Relaxed structures from a DFT study of Ti on Al's site at the threading mixed (a+c) dislocation in AlN (P63mc)

They can include metastable forms and reference structures, such as a clean host or a free molecule. Learned potentials proposed many of the starting structures, and made any amorphous part.

The defect in the dipole's cell (Al335N336Ti, net moment 1 μB), relaxed in r2SCAN:
672
Lattice="18.421 -18.8895 1.8583 18.7425 18.8895 -2.6399 0 0 9.9566" pbc="T T T"
N 13.573 11.766 -1.667
N 22.894 11.659 -1.551
N 16.72 11.735 -1.462
Al 27.487 7.239 -1.418
N 19.835 11.697 -1.427
N 15.337 14.496 -1.352
Al 25.937 9.857 -1.276
N 21.556 14.378 -1.284
N 18.474 14.419 -1.247
Al 26.065 4.586 -1.057
Al 24.433 7.213 -1.088
Al 13.513 9.928 -1.122
Al 15.116 7.197 -0.987
Al 22.875 9.875 -1.005
Al 24.46 12.523 -1.025
N 20.381 17.098 -0.979
N 17.297 17.152 -0.972
Al 18.262 7.212 -0.88
Al 21.367 7.204 -0.913
Al 16.662 9.916 -0.931
Al 19.789 9.896 -0.891
Al 15.16 12.652 -0.916
Al 27.885 2.044 -0.791
Al 16.835 4.512 -0.792
Al 19.957 4.519 -0.769
Al 23.032 4.525 -0.848
Al 18.306 12.601 -0.791
Al 21.406 12.571 -0.825
Al 34.484 0.978 -0.655
Al 31.407 1.253 -0.689
Al 24.834 1.865 -0.684
Al 29.563 -0.442 -0.557
Al 18.678 1.819 -0.576
Al 21.763 1.822 -0.604
Al 16.959 15.33 -0.599
Al 20.067 15.284 -0.578
Al 23.576 -0.871 -0.386
Al 26.63 -0.76 -0.405
N 31.87 4.675 -0.316
Al 18.893 18.008 -0.279
Al 25.424 -3.545 -0.102
Al 9.437 0.451 -0.069
Al 33.412 3.704 -0.106
Ti 28.665 -3.394 -0.038
N 7.096 4.416 -0.009
Al 6.546 0.776 0.055
Al 3.488 0.865 0.06
Al 27.194 -6.255 0.211
N 30.605 -4.29 0.16
Al 13.179 -3.684 0.234
N 28.978 4.643 0.315
N 8.839 7.103 0.317
Al 5.429 3.537 0.391
N 10.376 4.271 0.491
N 27.438 7.252 0.461
N 10.412 9.918 0.484
Al 30.414 -6.152 0.629
N 8.716 -4.668 0.629
Al 8.619 3.433 0.608
N 25.897 9.882 0.608
Al 11.769 -6.375 0.705
Al 30.548 3.873 0.717
Al 7.197 6.208 0.71
N 11.968 7.116 0.671
N 7.171 -7.275 0.786
N 26.052 4.56 0.824
N 24.413 7.213 0.799
N 13.53 9.934 0.794
N 32.631 -1.604 0.898
Al 29.017 6.401 0.876
N 15.13 7.187 0.926
N 22.85 9.89 0.887
N 24.411 12.561 0.863
Al 10.257 -9.021 0.97
Al 10.271 -3.879 0.996
N 13.678 4.41 0.974
N 23.042 4.509 1.045
N 18.27 7.206 1.023
N 21.365 7.202 0.983
Al 27.472 9.008 1.033
N 16.668 9.921 0.976
N 19.78 9.905 1.009
N 15.162 12.665 0.993
Al 32.236 -3.446 1.11
N 27.936 1.95 1.095
N 16.855 4.492 1.116
N 19.973 4.505 1.131
Al 10.364 6.125 1.057
N 18.289 12.619 1.111
N 21.373 12.597 1.071
Al 8.744 -6.416 1.198
N 5.818 -4.575 1.162
N 31.416 1.373 1.208
N 24.867 1.826 1.216
Al 11.942 8.971 1.221
N 29.55 -0.56 1.314
N 34.49 1.027 1.251
N 12.5 1.61 1.334
N 15.605 1.761 1.319
N 18.701 1.8 1.326
N 21.788 1.803 1.296
Al 25.982 6.348 1.299
N 20.017 15.319 1.322
N 16.916 15.355 1.307
Al 27.621 3.743 1.376
Al 13.558 6.256 1.431
Al 24.408 8.986 1.365
Al 13.533 11.77 1.398
N 7.79 -1.97 1.497
N 20.522 -0.908 1.534
N 23.602 -0.898 1.513
N 26.661 -0.835 1.491
Al 12.16 3.438 1.549
Al 22.928 6.307 1.54
Al 15.084 9.015 1.477
Al 22.91 11.653 1.538
N 4.719 -1.836 1.602
N 11.318 -1.332 1.634
N 14.352 -0.997 1.638
N 17.438 -0.92 1.572
Al 34.251 -0.809 1.597
Al 24.613 3.636 1.633
Al 16.717 6.311 1.606
Al 19.84 6.311 1.636
Al 18.225 9.011 1.589
Al 21.333 8.99 1.553
Al 16.699 11.723 1.608
N 18.847 18.049 1.619
N 22.321 -14.388 1.713
N 19.204 -14.34 1.723
Al 7.379 -3.751 1.725
N 22.345 -3.617 1.738
Al 31.311 -0.531 1.728
Al 15.322 3.581 1.724
Al 19.83 11.687 1.653
Al 15.272 14.455 1.709
N 19.245 -3.615 1.758
N 25.478 -3.591 1.803
N 9.411 0.483 1.793
Al 18.451 3.612 1.779
Al 21.548 3.612 1.751
N 33.386 3.779 1.765
Al 18.444 14.392 1.827
Al 21.54 14.356 1.799
Al 18.831 -17.982 1.939
N 16.151 -14.271 1.876
N 20.933 -11.686 1.875
N 24.081 -11.735 1.939
N 22.552 -9.019 1.943
N 20.942 -6.317 1.881
N 24.069 -6.32 1.925
N 16.175 -3.636 1.866
N 6.555 0.817 1.945
Al 23.371 0.92 1.933
Al 26.471 1 1.867
Al 29.571 1.367 1.889
N 17.836 -11.645 1.969
N 19.433 -8.992 1.961
N 17.845 -6.309 1.963
Al 4.389 -3.645 1.977
N 28.704 -3.522 2.008
Al 14.126 0.832 2.014
N 3.506 0.895 1.959
Al 17.196 0.896 1.995
Al 20.281 0.907 1.975
Al 33.031 1.996 2.017
N 16.345 -8.981 2.129
N 25.698 -9.026 2.072
N 27.221 -6.269 2.115
N 13.153 -3.76 2.102
Al 17.274 17.117 2.101
Al 20.355 17.071 2.097
Al 20.729 -15.299 2.212
N 14.77 -11.609 2.24
N 14.781 -6.343 2.184
Al 19.017 -1.803 2.212
Al 22.1 -1.798 2.185
Al 25.191 -1.758 2.19
Al 28.284 -1.655 2.164
Al 11.17 0.521 2.18
Al 17.66 -15.262 2.287
Al 15.947 -1.826 2.286
Al 9.483 -1.489 2.334
Al 6.337 -1.02 2.278
Al 3.234 -0.926 2.332
N 5.451 3.572 2.298
Al 19.374 -12.583 2.449
Al 22.474 -12.618 2.428
N 13.269 -8.974 2.444
Al 20.816 -4.506 2.382
Al 23.935 -4.495 2.407
Al 12.898 -1.97 2.397
Al 20.985 -9.903 2.516
Al 19.408 -7.2 2.528
Al 22.51 -7.21 2.502
N 30.422 -6.168 2.53
Al 17.742 -4.507 2.456
N 8.633 3.436 2.498
N 30.417 3.713 2.487
Al 16.319 -12.538 2.635
Al 17.903 -9.88 2.618
Al 24.107 -9.93 2.566
Al 25.648 -7.195 2.617
N 11.717 -6.344 2.584
Al 27.122 -4.42 2.552
N 7.226 6.228 2.62
N 11.727 -11.599 2.658
Al 16.347 -7.204 2.692
Al 14.72 -4.553 2.654
Al 8.188 1.592 2.652
Al 5.105 1.742 2.656
Al 2.021 1.799 2.656
Al 27.25 -9.945 2.769
N 10.145 -3.662 2.767
Al 31.961 4.608 2.796
N 28.958 6.366 2.756
Al 14.842 -9.857 2.875
N 10.207 -8.997 2.851
Al 28.806 -7.125 2.899
N 27.425 8.983 2.917
Al 13.297 -12.486 3.028
Al 13.298 -7.21 3.008
N 32.188 -3.434 3
N 10.419 6.127 2.98
N 8.689 -6.363 3.077
Al 11.704 -4.556 3.101
Al 30.448 -4.312 3.081
Al 7.099 4.376 3.054
N 11.974 8.963 3.138
N 27.522 3.673 3.24
N 25.929 6.316 3.185
Al 11.79 -9.856 3.259
N 13.584 6.243 3.342
N 24.371 8.97 3.254
N 13.548 11.791 3.314
Al 10.264 -7.249 3.446
N 12.142 3.449 3.441
Al 29.089 4.621 3.429
N 22.888 6.284 3.434
Al 8.81 7.092 3.378
N 15.098 9.017 3.387
N 21.314 8.984 3.449
N 22.892 11.659 3.427
N 34.216 -0.77 3.49
N 24.549 3.596 3.523
N 16.712 6.299 3.51
N 19.816 6.294 3.536
N 18.222 9.011 3.492
Al 10.384 9.918 3.549
N 16.71 11.742 3.517
N 7.281 -3.666 3.591
N 31.289 -0.534 3.6
N 15.3 3.561 3.631
N 21.501 3.581 3.649
Al 10.422 4.299 3.577
Al 27.487 7.238 3.56
N 19.831 11.698 3.552
N 15.295 14.503 3.625
Al 8.834 -4.627 3.746
N 18.417 3.587 3.682
Al 11.95 7.127 3.731
Al 25.937 9.857 3.702
N 18.463 14.42 3.731
N 21.552 14.378 3.694
N 18.847 -17.95 3.841
N 23.321 0.882 3.833
N 26.421 0.958 3.765
N 29.525 1.318 3.773
Al 7.219 -7.258 3.883
N 4.322 -3.6 3.869
N 14.099 0.798 3.91
N 17.16 0.863 3.894
N 20.237 0.873 3.876
N 33.019 2.046 3.896
Al 26.066 4.583 3.921
Al 24.433 7.212 3.89
Al 13.504 9.941 3.851
Al 32.623 -1.666 3.965
Al 13.656 4.452 4.034
Al 15.114 7.201 3.99
Al 16.658 9.92 4.047
Al 22.874 9.875 3.974
Al 24.46 12.522 3.954
N 20.378 17.098 3.999
N 17.29 17.154 4.005
N 20.746 -15.271 4.114
N 18.976 -1.836 4.11
N 22.061 -1.832 4.085
N 25.153 -1.799 4.088
N 28.244 -1.693 4.062
N 11.152 0.552 4.056
Al 23.034 4.523 4.13
Al 18.261 7.213 4.098
Al 21.367 7.204 4.065
Al 19.788 9.896 4.087
Al 15.145 12.657 4.061
N 17.665 -15.23 4.183
N 15.905 -1.865 4.182
N 9.426 -1.384 4.236
N 6.279 -0.966 4.181
N 3.179 -0.88 4.233
Al 27.888 2.032 4.191
Al 16.835 4.514 4.186
Al 19.957 4.519 4.209
Al 18.302 12.601 4.187
Al 21.405 12.571 4.153
N 19.374 -12.562 4.346
N 22.488 -12.594 4.331
Al 5.83 -4.598 4.26
N 17.699 -4.535 4.349
N 20.785 -4.529 4.281
N 23.915 -4.519 4.312
N 12.879 -2.024 4.276
Al 34.479 0.977 4.322
Al 31.395 1.242 4.285
Al 24.839 1.857 4.293
N 20.981 -9.894 4.416
N 19.383 -7.208 4.424
N 22.501 -7.218 4.406
Al 29.565 -0.493 4.425
Al 12.501 1.675 4.404
Al 15.589 1.791 4.394
Al 18.679 1.819 4.402
Al 21.764 1.821 4.374
Al 16.948 15.333 4.374
Al 20.063 15.284 4.399
N 16.303 -12.514 4.521
N 17.882 -9.872 4.51
N 24.119 -9.923 4.474
N 25.66 -7.206 4.529
N 14.658 -4.588 4.538
N 27.104 -4.448 4.465
N 8.137 1.655 4.543
Al 17.36 -17.042 4.565
N 16.305 -7.216 4.581
Al 7.737 -2.045 4.596
Al 17.422 -0.895 4.649
Al 20.501 -0.889 4.611
Al 23.581 -0.875 4.593
Al 26.648 -0.795 4.564
N 1.977 1.842 4.555
N 5.064 1.789 4.556
N 27.279 -9.951 4.686
Al 4.688 -1.869 4.679
Al 11.288 -1.213 4.729
Al 14.338 -0.954 4.714
N 31.875 4.68 4.661
Al 18.89 18.008 4.698
Al 19.242 -14.374 4.805
Al 22.343 -14.417 4.787
N 14.804 -9.861 4.761
N 28.835 -7.132 4.818
Al 19.231 -3.597 4.836
Al 22.322 -3.598 4.811
N 13.254 -12.5 4.906
N 13.242 -7.237 4.892
Al 25.448 -3.561 4.867
Al 9.437 0.451 4.909
Al 33.411 3.701 4.872
Al 16.21 -14.313 4.968
Al 20.948 -11.699 4.953
Al 24.076 -11.747 5.008
Al 19.443 -8.99 5.042
Al 22.547 -9.016 5.017
Al 17.851 -6.296 5.047
Al 20.934 -6.304 4.959
Al 24.049 -6.303 4.999
N 11.62 -4.635 4.97
N 30.385 -4.279 4.986
Al 16.174 -3.609 4.951
Al 6.546 0.776 5.033
Al 3.487 0.866 5.038
N 7.096 4.417 4.97
Al 17.871 -11.661 5.056
N 11.743 -9.877 5.14
Al 25.678 -9.024 5.14
Al 28.635 -3.456 5.092
Al 16.373 -8.979 5.218
Al 27.19 -6.242 5.181
Al 13.179 -3.684 5.213
Al 14.826 -11.63 5.333
N 10.206 -7.279 5.325
Al 14.802 -6.322 5.278
N 28.979 4.649 5.289
N 8.84 7.107 5.297
Al 5.429 3.537 5.369
N 27.438 7.254 5.44
Al 13.313 -8.986 5.538
N 10.376 4.272 5.469
N 10.415 9.932 5.467
Al 30.366 -6.112 5.561
N 8.716 -4.668 5.607
Al 8.619 3.434 5.587
N 11.968 7.119 5.649
N 25.897 9.883 5.587
Al 11.768 -6.375 5.684
Al 30.552 3.884 5.688
Al 7.198 6.21 5.689
Al 11.788 -11.626 5.757
N 7.171 -7.275 5.764
N 26.049 4.566 5.801
N 24.412 7.215 5.777
N 13.53 9.936 5.767
N 24.411 12.561 5.841
Al 10.257 -9.021 5.948
N 32.615 -1.592 5.877
Al 29.018 6.405 5.854
N 15.129 7.188 5.903
N 22.85 9.89 5.865
Al 10.271 -3.879 5.974
N 13.678 4.41 5.952
N 23.04 4.512 6.022
Al 10.365 6.126 6.035
N 18.27 7.207 6.001
N 21.364 7.202 5.961
Al 27.472 9.01 6.012
N 16.668 9.921 5.954
N 19.78 9.905 5.987
N 21.374 12.597 6.049
N 15.168 12.668 5.973
N 5.817 -4.575 6.141
Al 32.206 -3.418 6.076
N 27.934 1.967 6.074
N 16.855 4.493 6.093
N 19.972 4.506 6.109
N 18.291 12.62 6.09
Al 8.744 -6.417 6.176
N 34.489 1.029 6.228
N 31.422 1.392 6.182
N 24.859 1.836 6.19
Al 11.943 8.974 6.198
N 29.542 -0.505 6.295
N 12.499 1.611 6.312
N 15.605 1.761 6.297
N 18.7 1.8 6.304
N 21.785 1.804 6.274
Al 25.981 6.352 6.277
Al 24.408 8.988 6.344
N 20.019 15.32 6.299
N 16.925 15.359 6.278
N 26.634 -0.805 6.45
Al 27.62 3.756 6.351
Al 13.558 6.256 6.409
Al 13.546 11.761 6.374
N 17.319 -16.999 6.462
N 7.789 -1.97 6.475
N 20.519 -0.907 6.512
N 23.594 -0.894 6.491
Al 12.16 3.439 6.527
Al 22.927 6.309 6.518
Al 15.085 9.014 6.455
Al 21.333 8.991 6.531
Al 22.91 11.653 6.516
N 4.718 -1.836 6.58
N 11.318 -1.332 6.613
N 14.351 -0.997 6.616
N 17.437 -0.919 6.55
Al 34.246 -0.805 6.575
Al 24.611 3.642 6.609
Al 16.717 6.311 6.583
Al 19.84 6.311 6.614
Al 18.226 9.01 6.567
Al 16.704 11.721 6.587
Al 19.831 11.686 6.631
N 18.849 18.049 6.596
N 22.322 -14.388 6.691
N 19.204 -14.34 6.702
Al 7.379 -3.751 6.703
N 19.242 -3.615 6.736
N 22.336 -3.616 6.715
Al 31.3 -0.508 6.708
Al 15.321 3.581 6.702
Al 21.547 3.613 6.728
N 33.388 3.784 6.743
Al 15.3 14.453 6.692
N 16.175 -3.635 6.844
N 25.45 -3.584 6.774
N 9.41 0.483 6.772
Al 26.462 1.019 6.835
Al 18.45 3.612 6.757
Al 18.45 14.392 6.805
Al 21.541 14.356 6.778
Al 18.83 -17.983 6.917
N 16.151 -14.272 6.854
N 20.933 -11.686 6.853
N 24.082 -11.734 6.917
N 17.836 -11.646 6.948
N 19.433 -8.992 6.939
N 22.553 -9.018 6.921
N 17.845 -6.309 6.942
N 20.942 -6.317 6.86
N 24.068 -6.318 6.905
N 6.555 0.816 6.923
N 3.506 0.895 6.937
Al 23.368 0.925 6.91
Al 29.578 1.403 6.867
Al 4.388 -3.645 6.955
N 28.561 -3.408 6.964
Al 14.126 0.833 6.993
Al 17.196 0.897 6.973
Al 20.28 0.907 6.953
Al 33.034 2.002 6.994
N 16.345 -8.98 7.107
N 25.7 -9.022 7.051
N 27.222 -6.251 7.094
N 13.153 -3.76 7.08
Al 28.253 -1.576 7.116
Al 17.277 17.118 7.081
Al 20.356 17.071 7.075
Al 20.729 -15.299 7.19
N 14.771 -11.608 7.218
N 14.781 -6.342 7.162
Al 19.015 -1.802 7.19
Al 22.096 -1.797 7.162
Al 25.183 -1.749 7.16
Al 11.17 0.521 7.159
Al 17.66 -15.262 7.265
Al 15.946 -1.826 7.264
Al 9.483 -1.489 7.312
Al 6.337 -1.02 7.256
Al 3.232 -0.926 7.31
N 5.451 3.572 7.276
Al 19.374 -12.583 7.427
Al 22.475 -12.617 7.407
N 13.27 -8.974 7.422
Al 17.74 -4.507 7.434
Al 20.811 -4.506 7.359
Al 23.922 -4.492 7.382
Al 12.898 -1.97 7.375
Al 20.986 -9.903 7.494
Al 24.109 -9.928 7.544
Al 19.407 -7.2 7.506
Al 22.509 -7.21 7.481
N 30.441 -6.133 7.502
Al 27.083 -4.396 7.5
N 8.633 3.436 7.476
N 30.414 3.717 7.457
Al 16.319 -12.539 7.613
N 11.728 -11.597 7.636
Al 17.903 -9.88 7.596
Al 25.652 -7.19 7.593
N 11.717 -6.344 7.563
Al 14.719 -4.553 7.632
Al 8.188 1.592 7.63
Al 5.105 1.741 7.634
Al 2.021 1.799 7.634
N 7.227 6.228 7.598
Al 27.252 -9.939 7.748
Al 16.347 -7.204 7.67
N 10.145 -3.662 7.745
N 28.959 6.367 7.734
N 10.207 -8.996 7.829
Al 31.96 4.608 7.774
Al 14.843 -9.856 7.853
Al 28.812 -7.101 7.873
N 27.425 8.984 7.895
Al 13.299 -12.483 8.007
Al 13.298 -7.21 7.986
N 32.209 -3.434 7.969
Al 7.099 4.376 8.032
N 10.42 6.127 7.958
N 8.689 -6.363 8.055
Al 11.704 -4.556 8.079
N 11.979 8.962 8.115
Al 11.79 -9.854 8.237
Al 30.585 -4.374 8.222
N 27.521 3.683 8.217
N 25.928 6.318 8.163
N 24.371 8.971 8.233
N 13.585 6.242 8.32
Al 10.264 -7.249 8.424
N 12.142 3.449 8.419
Al 29.091 4.623 8.409
N 22.888 6.285 8.412
Al 8.81 7.092 8.356
N 15.104 9.01 8.365
N 21.314 8.984 8.427
N 34.219 -0.768 8.468
N 24.547 3.602 8.501
N 16.714 6.296 8.489
N 19.817 6.294 8.514
N 18.225 9.008 8.47
Al 10.39 9.919 8.524
N 7.281 -3.666 8.569
N 31.289 -0.525 8.581
N 15.3 3.56 8.609
N 21.5 3.582 8.627
Al 10.422 4.298 8.555
Al 8.834 -4.626 8.725
N 26.412 0.981 8.738
N 18.417 3.587 8.661
Al 11.951 7.126 8.71
N 18.846 -17.95 8.819
N 4.323 -3.6 8.847
N 23.319 0.886 8.812
N 29.542 1.359 8.761
Al 7.219 -7.258 8.861
N 14.099 0.798 8.888
N 17.16 0.863 8.872
N 20.236 0.873 8.854
N 33.026 2.051 8.876
Al 32.627 -1.652 8.954
N 28.215 -1.567 8.992
N 11.152 0.552 9.034
Al 13.656 4.452 9.013
N 20.746 -15.271 9.092
N 18.975 -1.836 9.089
N 22.059 -1.831 9.063
N 25.152 -1.787 9.066
N 17.666 -15.229 9.161
Al 5.831 -4.598 9.238
N 15.905 -1.865 9.16
N 9.426 -1.384 9.214
N 6.28 -0.966 9.159
N 3.18 -0.88 9.21
N 19.374 -12.562 9.324
N 22.488 -12.594 9.309
N 17.698 -4.535 9.328
N 20.783 -4.529 9.26
N 23.908 -4.515 9.291
N 12.879 -2.024 9.254
N 20.981 -9.894 9.394
N 19.383 -7.208 9.402
N 22.502 -7.217 9.385
N 27.066 -4.453 9.442
Al 12.501 1.675 9.383
Al 15.588 1.791 9.372
Al 17.361 -17.041 9.543
N 16.303 -12.513 9.499
N 17.882 -9.872 9.488
N 24.12 -9.923 9.452
N 25.663 -7.207 9.507
N 14.658 -4.588 9.516
N 8.137 1.655 9.521
N 1.978 1.842 9.533
N 5.064 1.789 9.534
N 16.305 -7.216 9.56
Al 7.737 -2.045 9.574
Al 17.421 -0.895 9.628
Al 20.5 -0.888 9.59
N 14.804 -9.861 9.739
N 27.282 -9.948 9.665
Al 4.689 -1.869 9.658
Al 11.288 -1.213 9.708
Al 14.338 -0.954 9.692
Al 19.242 -14.374 9.784
Al 22.343 -14.417 9.765
N 28.855 -7.114 9.794
Al 19.23 -3.597 9.815
Al 22.317 -3.596 9.791
Al 16.211 -14.311 9.947
N 13.254 -12.499 9.885
Al 20.948 -11.699 9.931
N 13.242 -7.236 9.87
Al 20.934 -6.304 9.937
N 11.62 -4.635 9.948
Al 16.174 -3.609 9.93
Al 17.872 -11.66 10.034
Al 24.076 -11.747 9.986
Al 19.444 -8.99 10.021
Al 22.547 -9.016 9.995
Al 17.851 -6.296 10.025
Al 24.051 -6.302 9.976
N 11.743 -9.877 10.119
Al 25.678 -9.026 10.118
Al 16.373 -8.979 10.196
Al 14.826 -11.63 10.312
N 10.206 -7.279 10.304
Al 14.802 -6.322 10.257
Al 13.314 -8.986 10.517
Al 11.788 -11.625 10.735
N 17.321 -16.998 11.441
